Calculated properties

r2SCAN+D3(BJ) gives trigonal Mo4S3Se4Te (space group P3m1) a heat of formation of -0.78 eV per atom. revPBE gives trigonal LaLu2ScO6 (space group P3m1) (remark: doubtful: it includes the strain energy of another functional's geometry) a heat of formation of -3.17 eV per atom. r2SCAN gives tetragonal VW2GeSi5 (space group I4mm) a heat of formation of -0.27 eV per atom. optB88-vdW gives trigonal AuCu9Sn2 (space group P3m1) (remark: doubtful: it includes the strain energy of another functional's geometry) a heat of formation of 0.24 eV per atom. PBE+U gives monoclinic Rb2Co4O7 (space group C2/m) a heat of formation of -1.34 eV per atom. PW91 gives antiperovskite Mn3GaC (space group Pm-3m) (spins ferromagnetic) (remark: doubtful) a heat of formation of -0.14 eV per atom. AM05 gives tetragonal KGeI2Br (space group P4/mmm) a heat of formation of -1.05 eV per atom. PBE predicts that PdNiSi4 (space group R-3m) has a heat of formation of -0.21 eV per atom. PBEsol predicts that Nb2Ta2CN3 (space group Cmmm) has a heat of formation of -1.06 eV per atom. RPBE gives orthorhombic HfTi3C2N2 (space group Pmm2) (remark: doubtful: it includes the strain energy of another functional's geometry) a heat of formation of -1.20 eV per atom. PBEsol gives rhombohedral PbSc2B2O7 (space group R32) (remark: doubtful: it includes the strain energy of another functional's geometry) a heat of formation of -2.65 eV per atom. revTPSS gives trigonal Al3NPAs (space group P3m1) (remark: doubtful: it includes the strain energy of another functional's geometry) a heat of formation of -0.48 eV per atom.